DFT results

Formula  Theory  Shortest distance to an Zn atom at the bottom of the step [Å]  Bader atomic charge at the step foot [e]  Absolute Hirshfeld spin magnetic moment at the base of the step [μB]
isolated Bi adatom at the A step of stepped Zn(0001) (square microfacet)  r²SCAN+rVV10  2.76  -0.12  0.00